Simulation summary

Q: What does rev-vdW-DF2//r²SCAN+rVV10 give for the etch step Cl2(g) → Cl (on 1 Al) + Cl (on 1 O), with the surface's Al-O formed (Cl2 breaking its Cl-Cl bond) on clean a-Al2O3 surface (simulation cell of 1.11 nm²) (remark: not checked against measurements; one patch of a glass that a learned potential made)?
A: The adsorption energy before reaction (negative if bound) is -0.66 eV and the reaction energy (from the separated reactants to the product) is -0.19 eV.

Q: What does rev-vdW-DF2//r²SCAN+rVV10 give for the reaction NH3(g) + Cl* → NH2* + HCl(g) (exchange with a surface group; the molecule's H atom bonds to the surface group's Cl atom, and the rest of the molecule stays on the surface) at a surface Al atom on otherwise adsorbate-free AlN(10-10) (H adsorbed on a neighboring N atom, simulation cell of 1.23 nm²) (remark: not checked against measurements)?
A: The adsorption energy before reaction (negative if bound) is -2.07 eV, the reaction energy (from the separated reactants to the separated products) is 1.30 eV, the reaction energy (from the separated reactants to the adsorbed products, before desorption) is 0.55 eV and the desorption energy of the gaseous product is 0.76 eV.